Computed values

Formula & Space group & Case & Method & Remark & net spin moment [μB/atom] & measured \\
\hline
Fe2CoNi & Cm, No. 8 & - & r2SCAN+rVV10 & - & 2.04 & - \\
(11-20) NiAs-type CrSb surface & - & film 8.0 angstroms in thickness & PBEsol & - & 1.51 & - \\
ScTaRuFe & P4mm & - & RPBE & - & 0.03 & - \\
(100) α-Co2Si surface & - & film 4.8 angstroms in thickness & PBEsol & - & 0.63 & - \\
FePt & - & film, in (110) orientation,, ≈11-Å-thick layer, film plane {100} in the underlying cubic frame & PBEsol & - & 1.64 & - \\
FeCoNi2 & Pmmm, No. 47 & - & PBEsol & - & 1.39 & - \\
Co3Cu2 & Immm, No. 71 & - & r2SCAN & - & 1.10 & - \\
Fe5Ni & Cmmm, No. 65 & - & AM05 & - & 1.95 & - \\
Ag2Cr3S6Te & P-62m, No. 189 & - & WC & - & 0.16 & - \\
(110) L10 NiMn surface & P4/mmm, No. 123 & film 10.2 angstroms in thickness & PBE & - & 2.19 & - \\
(010) BaCoMnGe2 surface & Fdd2, No. 43 & film 5.3 angstroms in thickness & PW91 & - & 0.80 & - \\
(110) RuCoAl2 surface & P4/mmm, No. 123 & film 6.2 angstroms in thickness & LDA & - & 0.12 & - \\
MnP-type CrP & Pnma & (001) surface, 8.9 Å film & r2SCAN & - & 0.98 & - \\
(0001) VGaSb surface & P3_112, No. 151 & film 6.9 angstroms in thickness & PBEsol & doubtful & 0.32 & - \\
tolbachite (CuCl2) & - & - & PBE+D3(BJ) & - & 0.33 & - \\
RhCoAl2 & P4/mmm & (110) surface, 4.2 Å film & PBE & - & 0.19 & - \\
β-Co & - & - & PBE & - & 1.63 & saturation moment per atom = 1.7 μB (fcc, bulk phase value) \\
(101) L10 NiFe surface & P4/mmm, No. 123 & film 12.1 angstroms in thickness & PBE & - & 1.64 & - \\
(010) CoAg2Cu surface & C2/m, No. 12 & film 8.0 angstroms in thickness & PW91 & - & 0.42 & - \\
(110) rocksalt NiO surface & - & film 7.3 angstroms in thickness & PBEsol & doubtful: the cells may be in different spin or electronic states, so their differences needn't come from the stated change & 0.27 & - \\
Ir2RhCo9 & P-62m, No. 189 & - & revPBE & - & 1.39 & - \\
(100) FeNi6 surface & C2/m, No. 12 & film 12.4 angstroms in thickness & PBE & - & 0.94 & - \\
La2CoNi7Zn2 & P-6m2, No. 187 & - & optB88-vdW & - & 0.11 & - \\
NaNdS2 & R-3m, No. 166 & - & PBE & - & 0.75 & - \\